{"compound": "MgHfSb", "space_group": "I4/mmm", "method": "r²SCAN", "calculated density [g/cm^3]": 7.82, "energy above the convex hull of competing phases [meV/atom]": 35, "cohesive energy per atom [eV atom⁻¹]": 4.02, "N(EF) [per eV per atom]": 0.42}
{"compound": "HgBa7Te6", "space_group": "C2/m", "method": "PBE", "enthalpy of formation [eV atom⁻¹]": -1.57}